Simulation summary

Formula & System & Functional & Remark & ΔE$_{a}$,app (covered − clean), with gas-phase reference states [eV] \\
\hline
reaction Ir(EtCp)(cod)* → Ir(cod)* + (EtCp)* on Ir(111) precovered with 5.6 CO per nm² & 1.61 nm² cell, cod: 1,5-cyclooctadiene & optB88-vdW//rev-vdW-DF2 & the same calculation in rev-vdW-DF2 missed its lab check on clean surfaces' barriers; the barrier may be too high, as the path starts above the reactants' lowest state; DFT didn't follow the whole path; the clean surface's value is doubtful & 0.27 \\
the reaction HCOOH* → COOH* + H* on Mo(110) precovered with 1.7 C6H6 per nm² & 1.75 nm² cell & r2SCAN+rVV10//rev-vdW-DF2 & the same calculation in rev-vdW-DF2 missed its lab check on clean surfaces' barriers; the barrier may be too high, as the path starts above the reactants' lowest state; the clean surface's cell may differ in width & -0.05 \\
decomposition of surface-bound SiH(CH$_{3}$)$_{3}$ to surface-bound Si(CH$_{3}$)$_{3}$ and H on Ru(0001) with 9.8 coadsorbed O atoms per nm² & 1.02 nm² cell & rev-vdW-DF2 & this method missed its lab check on clean surfaces' barriers; the clean surface's value is doubtful; it binds differently on the clean surface & -0.81 \\
reaction Rh(acac)(cod)* → Rh(acac)* + cod* on Rh(211) precovered with 7.9 O per nm² & 1.78 nm² cell, acac: acetylacetonate, cod: 1,5-cyclooctadiene & optB88-vdW//rev-vdW-DF2 & the same calculation in rev-vdW-DF2 missed its lab check on clean surfaces' barriers; the surface itself rearranges; the clean surface was searched harder than the layer; DFT didn't follow the whole path; it binds differently on the clean surface & 2.28 \\